When SnAu2La2 in Immm, No. 71 is calculated with r2SCAN, the imaginary part of the interband dielectric function at 0.5 eV is 76, the imaginary part of the interband dielectric function at 0.75 eV is 40, the imaginary part of the interband dielectric function at 1 eV is 23, the imaginary part of the interband dielectric function at 1.25 eV is 23, the imaginary part of the interband dielectric function at 1.5 eV is 23 and the imaginary part of the interband dielectric function at 2 eV is 14.

When Hf2ScP2 in P4/mbm, No. 127 is calculated with r2SCAN, the imaginary part of the interband dielectric function at 0.5 eV is 33, the imaginary part of the interband dielectric function at 0.75 eV is 33, the imaginary part of the interband dielectric function at 1 eV is 34, the imaginary part of the interband dielectric function at 1.25 eV is 27, the imaginary part of the interband dielectric function at 1.5 eV is 25 and the imaginary part of the interband dielectric function at 2 eV is 18.